DFT results

* Nb1 O1 Te1, nanosheet: DFT (PBEsol) DOS within ~0.2 eV of E_F 1.050 states/eV per atom
* Ni1 Zn3 (Pm-3m, #221): r2SCAN meta-GGA DOS within ~0.2 eV of E_F 0.340 states/eV per atom, average Fermi velocity 9.562 10⁵ m/s